Calculations on the (01-18) facet of PbSnTe2 (lead tin telluride) (No. 160) (Te-terminated, with Pb beneath, from the bulk band edges) with r2SCAN+rVV10 yield an electron affinity of 4.2 eV. Calculations on the (001) surface of Ag2FeSnS4 (I-42m) (ending in half a plane of Ag over 2 S, pattern: 1 of 2 that end so) with r2SCAN yield a surface energy of 0.4 J/m2. Calculations on a small hole polaron in Bi3In4S10 (bismuth indium sulfide) (No. 2) with r2SCAN yield a trapping energy of 0.13 eV, a level above valence band of 0.39 eV and a distortion energy of 0.26 eV. Calculations on the (1 0 1) facet of Y4MnSe7 (yttrium manganese selenide) (No. 8) (Se-terminated, with Se, Se and Y beneath and, on the other side, Se-terminated, with Se and Se beneath) with r2SCAN+rVV10 yield a mean surface energy of 0.61 J/m² and a mean tensile surface stress averaged over directions of 0.8 N/m. With r2SCAN with HSE06 band edges, we obtain for N on C's site in Al4CO4 (Cmc21) (remark: further charges may be stable) a unpaired electrons (charge +1) of 0.00 and a unpaired electrons (charge 0) of 1. Calculations on the (100) surface of Ca5Ga6O14 (Cmc21) (ending in 2 O over CaGa, from the bulk band edges) with HSE06 yield an electron affinity of 1.6 eV. With PBE0, we obtain for S on N's site next to Ti on Al's site in wurtzite AlN (P63mc) a transition level above valence band (+2/+1) of 2.94 eV and a transition level above valence band (+1/0) of 4.39 eV. With r2SCAN, we obtain for the (0001) facet of NiGe (nickel germanide) (No. 194) (terminated by half a plane of Ni, with Ge beneath) a work function of 4.3 eV. With r2SCAN on a learned potential's paths, we obtain for Zn migration by the interstitial mechanism in Zn2SnO4 (P4122) (charge: 2, path: the easiest that leads in all three directions) a migration barrier in all three directions of 0.52 eV. With r2SCAN, we obtain for the calcium-vacancy pair (Ca_La–V_Al) in rhombohedral lanthanum aluminate a binding energy (positive if they attract) (Ca_La(-1) + v_Al(-3) → Ca_La–v_Al(-4)) of -0.45 eV. With HSE06, we obtain for the (11-1) surface of Cu2ZnSiSe3S (Cm) (ending in half a plane of Zn over Se, from the bulk band edges) an electron affinity of 3.6 eV. With PBE0, we obtain for the germanium-silicon pair (Ge_Si–Si_N) in beta-silicon nitride (No. 176) (remark: Ge_Si–Si_N can rearrange into a lower defect) a transition level above valence band (+3/+2) of 1.47 eV. With r2SCAN, we obtain for a randomly mixed alloy of Ni0.75Zn0.25Pt (No. 123) a mean sizes of spin moments in atomic spheres (Ni) of 1.01 μB and a mean sizes of spin moments in atomic spheres (Pt) of 0.27 μB. Calculations on the (110) surface of Sr5Nb5O17 (Pnnm) (ending in O (out of Sr2O2) over O (out of Nb2O4), SrO (out of SrO2), O, Sr, Nb, 3 O, Nb (out of NbO) and Sr2O2) with r2SCAN yield a work function of 3.3 eV. With r2SCAN+U, we obtain for a neutral B vacancy in Ba2CoB6O12 (R-3) (B-rich) a change of net moment of 1 μB. Calculations on the (1 0 0) facet of L21 ScPt2In (ScIn-terminated, with 2 Pt beneath) with r2SCAN yield a work function of 3.7 eV. Calculations on the (0 1 0) facet of BiMnO(PO4) (No. 14) (O-terminated, with O beneath) with r2SCAN+U yield an empty surface states below conduction bottom of 0.49 eV and a tensile surface stress averaged over directions of 0.6 N/m. Calculations on the zinc-vacancy pair (Zn_Al–V_Al) in alpha-alumina with HSE06 (remark: Zn_Al–v_Al(+1) can rearrange into a lower defect; Zn_Al–v_Al can rearrange into a lower defect) yield a net spin moment (charge +1) of 5 μB. With r2SCAN, we obtain for the (001) surface of Sc2Zn3 (Cmcm) (ending in Sc2Zn3 over Sc2Zn3) an outer atoms move out from slab middle (Zn) of 0.01 Å. With HSE06, we obtain for substitutional selenium in diamond cubic silicon a net spin moment (charge +2) of 0 μB, a net spin moment (charge +1) of 1 μB and a net spin moment (charge 0) of 0 μB. With HSE06, we obtain for carbon substituting for oxygen in In6TeO12 (No. 148) (Wyckoff site 18f, x = 0.03, y = 0.18, z = 0.88) (remark: further charges may be stable) a transition level above valence band (+1/0) of 2.86 eV and a transition level below conduction band (+1/0) of 0.01 eV. With r2SCAN with HSE06 band edges, we obtain for chlorine substituting for oxygen in SrBiO3 (strontium bismuth oxide) (No. 14) (Wyckoff 4e, x = 0.34, y = 0.04, z = 0.24, equilibrated with the competing phases the compound would decompose into) (remark: further charges may be stable) a formation energy with Fermi level in mid gap of 2.52 eV. With HSE06, we obtain for the (1 1 0) facet of chalcopyrite GaAlAs2 (No. 122) (GaAlAs2-terminated, with GaAlAs2 beneath, from the bulk band edges) an electron affinity of 3.5 eV. With r2SCAN, we obtain for Ti2Te (C2/m) a formation energy of -0.6 eV/atom.